Computed values

| crystal | system | method | remark | bond length d(F-S) [Å] | vertical position with respect to the top non-H surface atom prior to adsorption [Å] |
|---|---|---|---|---|---|
| bare Cu(100) slab | F atom (in F3S, which has no bond to the surface; bonded to S; one of 3 alike) of reacted SF6 (split into F3S (with no bond to the surface) and 3 × F (on Cu)), coverage 0.99 per nm² | r2SCAN+rVV10 | other products may be lower | 1.57 | 3.7 |